Calculated properties

Crystal	Space group	Case	Functional	Remark	Specific surface energy [J/m2]
O6 Ta1 Ti1 Tl1(100) surface	P21/c, no. 14	-	r²SCAN+U	-	1.0
NiSn2	Fm-3m	(211) surface, no spin	r2SCAN	-	0.8
Co1 Ga1 Nb4(201) surface	P4/mcc, no. 124	without spin polarization	r2SCAN	-	2.6
Al1 Mg1 Tb1 Te4(111) surface	Pnma, no. 62	-	r²SCAN+rVV10	may be polar	0.6
Li3 Na1 Se3 Te1 Ti1(101) surface	Pnma, no. 62	-	r²SCAN+rVV10	-	0.4
Pt7 Re1 Ru8 Sc15 V1(10-11) surface	R3m, no. 160	-	PBEsol	-	2.0
CuGaTe2 (copper gallium telluride)	Pna21, no. 33	(010) surface	r²SCAN+rVV10	-	0.5
La2MgAl2O7	P-421m	(101) surface	r2SCAN	-	1.2
Au2 Cu1 O4(100) surface	I41/a, no. 88	-	r²SCAN+U+rVV10	may be polar	1.5
BaPbGaTaO6	F-43m	(210) surface	r2SCAN	-	1.1
Ge8 Se24 Si3 Zr1(311) surface	C2, no. 5	-	r²SCAN+rVV10	-	0.6
Ac1 B4 C2 La1(10-14) surface	R-3m, no. 166	-	r2SCAN	-	1.1